copper metasilicate (CuSiO3) (Pmma), Se(Cu) defect, 1 in 8 by HSE06 hybrid DFT (remark: not the ground state) → theoretical gap between filled and empty levels 2.486 eV, net spin moment of the cell 7 μB, largest spin moment on one atom 0.789 μB
In2PAs (Cc), neutral As(P) defect (site 2 of 2), 32-atom cell by DFT (PBEsol) → theoretical gap between filled and empty levels 0.043 eV
strontium hexafluorogermanate (SrGeF6) (R-3), neutral V(F) defect, 32-atom cell by DD-PBE0 → theoretical gap between filled and empty levels 5.680 eV, net spin moment of the cell 1 μB, largest spin moment on one atom 0.212 μB
Pb7S4Se3 (P1), Te(Se) defect (site 2 of 3), 1 in 6 by DFT (PBEsol) → theoretical gap between filled and empty levels 0.031 eV, theoretical widest gap near the Fermi level 0.249 eV
Al2Ru (I4/mmm), Hg(Al) defect, 10% Hg by r²SCAN+SOC → theoretical gap between filled and empty levels 0.000 eV
Ag2GeSSe2 (Cmc21), Si substituting for Ge, 1 in 6 by optPBE-vdW → theoretical gap between filled and empty levels 0.183 eV
Pb7S3Se3Te (P1), neutral V(Se) defect (site 2 of 3), 28-atom cell by DFT (PBEsol) → theoretical gap between filled and empty levels 0.118 eV
Al3B5P5As3 (P3m1), S(P) defect (site 1 of 5), 1 in 15 by HSE06 hybrid DFT → theoretical gap between filled and empty levels 0.000 eV
scrutinyite (lead dioxide), C(Pb) defect, 1 in 8 by HSE06 hybrid DFT → theoretical gap between filled and empty levels 0.646 eV
indium nitride (InN), Ag(In) defect, 1 in 18 by TPSSh (remark: doubtful: the moment doesn't fit the electron count, so bands are partly filled on this k-mesh) → theoretical gap between filled and empty levels 0.000 eV, net spin moment of the cell 2.25 μB, largest spin moment on one atom 0.390 μB
Ra2ScCuO4 (P4/mmm), Sn substituting for Sc, 1 in 4 by DSH → theoretical gap between filled and empty levels 0.000 eV
MnSb4Se7 (C2/m) by DFT (PBEsol) (remark: not the ground state) → theoretical gap between filled and empty levels 0.000 eV